Simulation summary

HISS gives neutral antisite Pt on the Au sublattice in Au1 Pt3 Si4 Sr2 (P$\bar{4}$m2) (40-atom cell) a density of states N(E) averaged over approximately E$_{F}$ ± 0.4 eV of 0.332 states/eV per atom.
r2SCAN gives Al2 In3 Sb5 (100) (I$\bar{4}$m2) (6.8 Å film) an ionisation energy of 4.8 eV.
optB86b-vdW predicts that a (100) slab of NbAsO$_{5}$ (niobyl arsenate) (P4/n) (13.2 Å film) has a calculated band-gap energy of 2.6 eV.
PBEsol predicts that the (010) surface of MgPdGa (Pnma) (8.3 Å film) has a surface energy of 1.2 J/m².
LDA predicts that Co1 Pt2 Rh1 (11$\bar{2}$0) (R$\bar{3}$m) (8.1 Å film) has an E$_{vac}$ − E$_{F}$ of 5.1 eV.
HSE06 gives the (100) surface of Pd8AuSn2 (C2/m) (13.3 Å film) (remark: doubtful: it includes the strain energy of another functional's geometry) a surface energy of 1.4 J/m².
r2SCAN+D3(BJ)+SOC predicts that Bi substituting for W (site 5 of 6) in Ta3W12Mo (C2/m) (1 in 36) (remark: doubtful: it includes the strain energy of another functional's geometry) has a substitutional energy of 3.3 eV.
PBEsol gives Se at the Sb position (next to 4 In) in Al1 As3 In4 Sb2 (R3m) (1 in 8) a substitutional energy of -0.6 eV.
PET-OMat-S (machine-learned potential) predicts that Au2 Nb1 V3 (Amm2) has a S-wave velocity of the polycrystalline material of 1.977 km/s and a Debye temperature derived from elastic moduli of 265.6 K.
LDA gives As4 P1 Sb1 Sc8 Se2 (C2/m) (remark: doubtful: it includes the strain energy of another functional's geometry) a ΔH$_{mix}$ relative to Sc$_{4}$As$_{2}$PSe (P2/m) and Sc$_{4}$As$_{2}$SbSe (P2/m) of 10.05 meV per atom.
vdW-DF2 predicts that In4 N2 P1 Sb1 (Amm2) has a density of states N(E) averaged over approximately E$_{F}$ ± 0.4 eV of 0.192 states/eV per atom.
HLE17 gives MoOCl3 (P21/c) a largest on-site spin moment of 0.967 μ_B.